DFT results

* Re2La5O12 (C2/m): DFT (r2SCAN) theoretical band gap 0.28 eV